Calculated properties

harmonic transition-state theory on optB88-vdW//rev-vdW-DF2 gives the CH3C(CH2)O* + O* → CH3C(CH)O* + OH* step on the (110) surface of Mo (remark: the same calculation in rev-vdW-DF2 missed its lab check on barriers) a log10 of the forward rate coefficient in s⁻¹ per surface site at 200 °C, for unit coverages of the reactants of -0.8, a log10 of the forward rate coefficient in s⁻¹ per surface site at 300 °C, for unit coverages of the reactants of 1.6, a log10 of the forward rate coefficient in s⁻¹ per surface site at 400 °C, for unit coverages of the reactants of 3.3 and a log10 of the reverse rate constant in s⁻¹ at 300 °C, per site at unit coverages of 7.7.

harmonic transition-state theory on r2SCAN+rVV10//rev-vdW-DF2 predicts that the reaction HI* + Cl* → HCl* + I* on Ru(0001) (remark: the same calculation in rev-vdW-DF2 missed its lab check on barriers; a lower minimum lies just before the saddle) has a log10 of the forward rate coefficient in s⁻¹ per surface site at 200 °C, for unit coverages of the reactants of 12.9, a log10 of the forward rate coefficient in s⁻¹ per surface site at 300 °C, for unit coverages of the reactants of 12.8 and a log10 of the forward rate coefficient in s⁻¹ per surface site at 400 °C, for unit coverages of the reactants of 12.7.

harmonic transition-state theory on optB88-vdW//rev-vdW-DF2 gives the CH2CH* + O* → CH2C* + OH* step on the (111) surface of Rh (remark: the same calculation in rev-vdW-DF2 missed its lab check on barriers) a log10 of the forward rate coefficient in s⁻¹ per surface site at 200 °C, for unit coverages of the reactants of 2.1, a log10 of the forward rate coefficient in s⁻¹ per surface site at 300 °C, for unit coverages of the reactants of 4.1, a log10 of the forward rate coefficient in s⁻¹ per surface site at 400 °C, for unit coverages of the reactants of 5.5 and a log10 of the reverse rate constant in s⁻¹ at 300 °C, per site at unit coverages of 2.4.